| formula | space group | theory | interband ε2 (0.5 eV) | interband ε2 (0.75 eV) | interband ε2 (1 eV) | interband ε2 (1.25 eV) | interband ε2 (1.5 eV) | interband ε2 (2 eV) |
|---|---|---|---|---|---|---|---|---|
| VRuRhIr | Pmmm | DFT (r2SCAN) | 65 | 54 | 70 | 69 | 54 | 54 |